{"compound": "Tl2YAcSe4", "space_group": "P2/m", "method": "r2SCAN+rVV10", "ΔHf [eV per atom]": -1.60}
{"compound": "La1 Mg1 Na1 O6 Po1", "space_group": "P21/m, #11", "method": "DFT-r2SCAN", "ΔHf [eV per atom]": -2.16}
{"compound": "Be1 Br6 Rb4", "space_group": "Cm, #8", "method": "r2SCAN+rVV10", "ΔHf [eV per atom]": -1.75}
{"compound": "Cl5 I1 Na6", "space_group": "C2/m, #12", "method": "r2SCAN+rVV10", "ΔHf [eV per atom]": -2.01}